Computed values

initially clean Cu(100) after adsorption of 15.8 S atoms per nm², 1.01 nm² cell | r2SCAN+rVV10 (remark: a rebuilt layer, which a real surface needn't reach; from a provisional projection) | mean ICOHP of the intact Cu–Cu back bonds before modification, for surface Cu bonded to 2 S of the added atoms: -0.83 eV | avg. ICOHP (Cu–Cu back bonds, intact), after modification, surface Cu bound to 2 added S: -0.77 eV